Computed values

| Compound | Symmetry | Functional | Remark | Result |
|---|---|---|---|---|
| HfNi2Al5 | I4/mmm | r²SCAN | - | modulus of rigidity (G) 95 GPa; Young's modulus (Y) 230 GPa |
| Fm-3m Ac(100) on Pnma TiSi(110) | - | r2SCAN+rVV10 | - | work of separation 2.10 J/m²; minimum distance across the interface d<sub>min</sub> 2.95 Å; contact potential difference (CPD) -1.43 eV |
| Pnma InSbS3(001) on Pm-3m SrTiO3(100) | - | r2SCAN+rVV10 with HSE06 band edges | - | valence band step from SrTiO<sub>3</sub> to InSbS<sub>3</sub> 0.407 eV; conduction band step from SrTiO<sub>3</sub> to InSbS<sub>3</sub> -0.776 eV |
| molybdenum diselenide (0001) with a magnesium orthosilicate (100) overlayer | - | r2SCAN+rVV10 | - | work of separation 0.452 J/m²; minimum distance across the interface d<sub>min</sub> 2.70 Å; interface dipole 0.0306 eV |
| R3m NiS(02-21) on P42/nmc ZrO2(001) | - | r2SCAN+rVV10 with HSE06 band edges | this method failed a lab check: a barrier's change between two metals on one substrate | φ<sub>Bn</sub> 1.74 eV; φ<sub>Bp</sub> 3.95 eV |
| cadmium telluride (110) with a tantalum diboride (10-12) overlayer | - | r2SCAN+rVV10 | this method failed a lab check: work of separation | work of separation 1.80 J/m² |
| silver indium oxide (01-12) with a gallium arsenide (110) overlayer | - | r2SCAN+rVV10 | - | work of separation 0.841 J/m²; minimum distance across the interface d<sub>min</sub> 1.90 Å; interface dipole 0.442 eV |
| sodium oxide (111) with a cadmium telluride (110) overlayer, fit 3 | - | r2SCAN+rVV10 | - | work of separation 0.209 J/m²; minimum distance across the interface d<sub>min</sub> 3.16 Å; interface dipole 0.982 eV |
| Pm-3m AuZn(100) on I4/mmm Ba4As2O(001) | - | r2SCAN+rVV10 with HSE06 band edges | this method failed a lab check: a barrier's change between two metals on one substrate | φ<sub>Bn</sub> 0.668 eV; φ<sub>Bp</sub> 0.464 eV |
| hexagonal copper(I) iodide (0001)A with a tantalum digermanide (0001) overlayer | - | r2SCAN+rVV10 | this method failed a lab check: work of separation | work of separation 1.01 J/m² |
| zinc gallate (111) with a CaNb<sub>2</sub>O<sub>4</sub>(010) overlayer | - | r2SCAN+rVV10 with HSE06 band edges | - | valence band step from ZnGa<sub>2</sub>O<sub>4</sub> to CaNb<sub>2</sub>O<sub>4</sub> 3.12 eV; conduction band step from ZnGa<sub>2</sub>O<sub>4</sub> to CaNb<sub>2</sub>O<sub>4</sub> 0.789 eV |
| Au(001) on KBr(110) (rock salt structure) | - | r2SCAN+rVV10 with HSE06 band edges | - | φ<sub>Bn</sub> 2.85 eV |
| Pm-3m LaPd3(100) on Fm-3m YP(100) | - | r2SCAN+rVV10 | - | work of separation 2.53 J/m²; minimum distance across the interface d<sub>min</sub> 2.71 Å; contact potential difference (CPD) 0.928 eV |
| copper zinc germanium sulfide (001) with a copper diselenide (010) overlayer | - | r2SCAN+rVV10 | this method failed a lab check: work of separation | work of separation 0.506 J/m² |
| bilayer ZrTiSe4 | - | r2SCAN+rVV10 | this method failed a lab check: work of separation | work of separation 0.312 J/m² |
| Li2Mg2Ga | Cmcm | r²SCAN | - | work of adhesion W<sub>ad</sub> on Mg(0001) (r2SCAN) 0.98 J/m²; interface energy γ<sub>int</sub> with the (0001) face of magnesium from r²SCAN 0.23 J/m²; adhesion-to-cohesion ratio for contact with magnesium (0001) at the r²SCAN level 0.80 |